DFT results

Within PBEsol, a neutral Te-on-Zn antisite (site 4 of 6) in Zn6S4SeTe [Cm, No. 8] (36-atom cell, from the pure elements) is found to have a formation energy of 3.79 eV.

Within LDA, a neutral Rb-on-Cs antisite in ordered Cs0.5Rb0.5YSe2 [P-6m2, No. 187] (32-atom cell, from the pure elements) (remark: doubtful: it includes the strain energy of another functional's geometry) is found to have a formation energy of 0.21 eV.

A neutral Fe monovacancy (next to 8 Fe) in GaFe5Ge2 [I4/mmm, No. 139] (32-atom cell, from the pure elements) was studied in GAM (remark: doubtful: it includes the strain energy of another functional's geometry), where its formation energy equals 2.71 eV.

Within r²SCAN, a neutral W-on-Zr antisite (site 3 of 3) in Al2W3Zr3C4 [P3m1, No. 156] (48-atom cell, from the pure elements) is found to have a formation energy of 2.87 eV.

Within HSE06, a neutral Mo vacancy in V2MoSi [Ama2] (32-atom cell, from the pure elements) (remark: doubtful: it includes the strain energy of another functional's geometry) is found to have a formation energy of 3.44 eV.

A neutral Se vacancy (site 1 of 8) in TaNbW2Se8 [P3m1] (36-atom cell, from the pure elements) was studied in r²SCAN (remark: doubtful: it includes the strain energy of another functional's geometry), where its formation energy equals 2.42 eV.

A neutral Ga-on-Al antisite (4-fold site) in ordered YZn2Ga0.5Al1.5 [P-4m2, No. 115] (30-atom cell, from the pure elements) was studied in HSE06 (remark: doubtful: it includes the strain energy of another functional's geometry), where its formation energy equals -0.03 eV.

Within HSE06, a neutral Pd-on-Pt antisite (4-fold site) in PdPt3Ca2Si4 [C222, No. 21] (30-atom cell, from the pure elements) (remark: doubtful: it includes the strain energy of another functional's geometry) is found to have a formation energy of 0.45 eV.

A neutral Pt-on-Si antisite (5-fold site) in Sr2Pt4Si3 [C2] (36-atom cell, from the pure elements) was studied in r²SCAN, where its formation energy equals 0.70 eV.

A neutral P monovacancy (site 2 of 2) in Sn3P4 [R-3m, No. 166] (28-atom cell, Sn-rich) was studied in PBEsol, where its formation energy equals 0.30 eV.

Within MACE-MPA-0 (machine-learned potential), a neutral Ir-on-Ni antisite in Al4NiRhIr2 [P4mm, No. 99] (32-atom cell, from the pure elements) is found to have a formation energy of -0.56 eV.

Within r²SCAN, a neutral As interstitial in Ga3AlP2As2 [Amm2] (32-atom cell, from the pure elements) is found to have a formation energy of 3.62 eV.

Within PET-OMat-S (machine-learned potential), a neutral Sn monovacancy (site 2 of 2) in a sheet of BiSnSbTe4 (28-atom cell, from the pure elements) is found to have a formation energy of 0.93 eV.

Within LDA, a neutral Se monovacancy in SnHgK2Se4 [I-42m, No. 121] (32-atom cell, from the pure elements) (remark: doubtful: it includes the strain energy of another functional's geometry) is found to have a formation energy of 1.26 eV.

A neutral Sb-on-In antisite (site 4 of 6) in ordered In0.75Al0.25P0.875Sb0.125 [R3m, No. 160] (48-atom cell, from the pure elements) was studied in PBEsol, where its formation energy equals 1.18 eV.

A neutral Zn monovacancy (next to 4 Al and 8 Zn) in AlZn3 [P4/mmm, No. 123] (32-atom cell, Al-rich) was studied in HSE06 (remark: doubtful: it includes the strain energy of another functional's geometry), where its formation energy equals 0.27 eV.

A neutral Mo monovacancy in MoW3Ta3 [R3m, No. 160] (28-atom cell, from the pure elements) was studied in SCAN+rVV10 (remark: doubtful: it includes the strain energy of another functional's geometry), where its formation energy equals 5.13 eV.

A neutral Cu-on-Pd antisite in Pd4NiCu3 [P4/mmm] (32-atom cell, from the pure elements) was studied in PBEsol, where its formation energy equals 0.17 eV.

Within HSE06, a neutral Se monovacancy (site 4 of 4) in ordered GeS0.375Se0.5Te0.125 [Pm, No. 6] (32-atom cell, from the pure elements) (remark: doubtful: it includes the strain energy of another functional's geometry) is found to have a formation energy of 2.35 eV.

Neutral interstitial B in Ga12Mg [Im-3, No. 204] (52-atom cell, Mg-rich) was studied in PBEsol (remark: doubtful: the cell's symmetry or starting geometry may have kept it from a lower structure), where its formation energy equals 1.80 eV.

Neutral interstitial C in SnAg2Au9 [P4/mmm, No. 123] (24-atom cell, from the pure elements) was studied in HSE06 (remark: doubtful: it includes the strain energy of another functional's geometry), where its formation energy equals 4.34 eV.

Within r²SCAN+D3(BJ)-ATM, a neutral Ba self-interstitial in CdBaOPo [P63mc, No. 186] (32-atom cell, from the pure elements) (remark: doubtful: it includes the strain energy of another functional's geometry) is found to have a formation energy of 1.90 eV.

A neutral Sr monovacancy (5-fold site) in Al6Sr5 [P-6m2, No. 187] (33-atom cell, Al-rich) was studied in r²SCAN, where its formation energy equals 1.79 eV.

Within r²SCAN, a neutral Au-on-Nb antisite in NbAuAl [P-6m2] (36-atom cell, from the pure elements) is found to have a formation energy of 0.17 eV.

A neutral Ca self-interstitial in Zn4CaSi3 [P4/mmm, No. 123] (32-atom cell, from the pure elements) was studied in PET-OMat-S (machine-learned potential), where its formation energy equals 0.65 eV.

Within HSE06+D3(BJ), a neutral Te monovacancy (site 2 of 4) in Sb6S2Te7 [P-1, No. 2] (30-atom cell, from the pure elements) (remark: doubtful: it includes the strain energy of another functional's geometry) is found to have a formation energy of 1.44 eV.

A neutral O monovacancy (site 2 of 3) in Bi2AgIrO8 [P2/m, No. 10] (24-atom cell, from the pure elements) was studied in LDA (remark: doubtful: it includes the strain energy of another functional's geometry), where its formation energy equals 2.19 eV.

Within PBEsol, a neutral Y-on-Ru antisite in Ir2RuY4 [R-3m, No. 166] (28-atom cell, from the pure elements) is found to have a formation energy of 1.71 eV.

A neutral Mg-on-Ge antisite (site 1 of 3) in Pd3MgSr2Ge4 [P-4m2, No. 115] (30-atom cell, from the pure elements) was studied in MACE-MPA-0 (machine-learned potential), where its formation energy equals -0.16 eV.

Neutral interstitial Cu in AgAuF6 [P312, No. 149] (24-atom cell, from the pure elements) was studied in PBEsol, where its formation energy equals -1.37 eV.

A neutral La monovacancy (site 1 of 2) in Zn7Cu4La3 [C2/m, No. 12] (28-atom cell, from the pure elements) was studied in MACE-MPA-0 (machine-learned potential), where its formation energy equals 2.45 eV.

A neutral Al monovacancy in δ-lithium aluminium oxide (40-atom cell, from the pure elements) was studied in MACE-MPA-0 (machine-learned potential), where its formation energy equals 11.66 eV.